First-principles data

| crystal | space group | system | theory | remark | ²⁷Al isotropic hyperfine coupling constant [MHz] | b(²⁷Al) = (A∥ − A_iso)/2 [MHz] |
|---|---|---|---|---|---|---|
| wurtzite AlN | - | Hf–Ti complex (Hf_Al–Ti_Al), charge 0, spin 1, about C1 symmetry, nucleus: Al with 4 N at 1.86 to 1.91 Å, 3.2 Å from the atom with the most spin | DD-PBE0 on HSE06 geometries | the isotropic part lacks core polarization | 10.6 | 0.83 |
| α-Al2O3 | R-3c | Ga on Al's site next to Mg on Al's site, charge 0, spin 1/2, about C1 symmetry, nucleus: Al with 6 O at 1.83 to 2.00 Å, 1.95 Å from the atom with the most spin | PBEsol on HSE06 geometries | the isotropic part lacks core polarization | -10.7 | 0.47 |